Mg5(OH)10·18H2O (P1) | r²SCAN+rVV10 | formation energy from the elements: -1.30 eV/atom
MnNb$_2$O$_6$ (manganese niobate) (No. 60) | r²SCAN+U | formation energy from the elements: -2.86 eV/atom
Cs$_4$CdBi$_2$ (No. 136) | r²SCAN+rVV10 | energy above the convex hull of competing phases: 46 meV/atom
BaAlBO$_4$ (No. 159) | r2SCAN | density ρ: 4.47 g/cc | atomisation energy per atom: 6.40 eV/atom
LiZnAl$_3$P$_4$ (No. 115) | r²SCANh | calculated direct band gap: 2.00 eV | density ρ: 2.73 g/cc
MgV$_{11}$H$_8$ (No. 123) | PBE | highest magnetic moment on any atom: 0.67 μB | saturation magnetization: 0.00 T | abs(P(E$_F$)): 0.0 % | E(lowest non-FM order) − E(FM): -10 meV per magnetic atom
Li$_3$NbO$_4$ (lithium orthoniobate) (No. 121), ISPIN = 1 | r2SCAN | elastic shear modulus: 34 GPa | E: 87 GPa
K$_2$Na$_8$O$_5$ (No. 166) | r²SCAN+rVV10 | net magnetic moment μ: 0.00 μB per atom
Lu2AsS (I41/amd) | r2SCAN | density ρ: 8.98 g/cc | atomisation energy per atom: 5.54 eV/atom | density of states at the Fermi energy: 0.28 per eV per atom
DyAuSi (No. 187) | r2SCAN | formation energy from the elements: -0.90 eV/atom
Na$_2$Li$_3$AuSb$_2$ (No. 194) | r2SCAN | density ρ: 4.58 g/cc | energy above the convex hull of competing phases: 84 meV/atom | atomisation energy per atom: 2.49 eV/atom
Lu$_4$ZrTl$_3$ (No. 140) | r2SCAN | formation energy from the elements: -0.34 eV/atom